Computed values

compound  space group  case  theory  remark  result
theta-Al2O3  C2/m  Ga on Al's site next to Mg on Al's site  HSE06  -  binding energy (> 0 is attractive) for p-type limit, EF = Ev -0.01 eV; binding energy (> 0 is attractive) for EF = Ev + Eg/2 -0.01 eV; binding energy (> 0 is attractive) for n-type limit, EF = Ec -0.01 eV; binding energy (> 0 is attractive) for neutral defects -0.01 eV
wurtzite AlN  P63mc  C on N's site next to a vacancy of Al  HSE06  C_N–v_Al(+4) can rearrange into a lower defect; C_N–v_Al(+4) may not be converged; C_N–v_Al can rearrange into a lower defect; v_Al can rearrange into a lower defect  binding energy (> 0 is attractive) for C(N)^3+ + Va(Al)^+ -> (C(N)–Va(Al))^4+ 7.17 eV
silicon  -  S–vacancy complex (SSi–VSi)  HSE06  -  binding energy (> 0 is attractive) for p-type limit, EF = Ev 1.80 eV; binding energy (> 0 is attractive) for EF = Ev + Eg/2 2.59 eV; binding energy (> 0 is attractive) for neutral defects 2.92 eV
alpha-quartz silica  -  Al–F complex (Al(Si)–F(i))  PBE0  Al_Si–F_i can rearrange into a lower defect; F_i can rearrange into a lower defect  binding energy (> 0 is attractive) for Al(Si)^- + F(i)^0 -> (Al(Si)–F(i))^- 0.45 eV; binding energy (> 0 is attractive) for Al(Si)^- + F(i)^- -> (Al(Si)–F(i))^2- -1.04 eV